{"compound": "substitutional nitrogen impurity (N_O) in low-density (5.24 g cm⁻³) amorphous InGaZnO4", "system": "at an O site originally bonded to Ga at 1.83 Å, Zn at 1.98 Å, In at 2.05 Å", "method": "HISS", "remark": "a learned potential made the glass; not checked against measurements, and a related check on crystals missed; a single hole may be bound too weakly; one site in one model", "effective two-electron correlation energy (U_eff) [eV]": 1.48}